Calculated properties

Compound  Symmetry  Functional  Elastic constant C44 [GPa]  Poisson's ratio (Hill average)  Longitudinal speed of sound in a polycrystal [km/s]  Transverse speed of sound in a polycrystal [km/s]  Elastic Debye temperature [K]
Cs2SCl6  Fm-3m  DFT (PBEsol)  7.69  0.266  2.527  1.428  153.7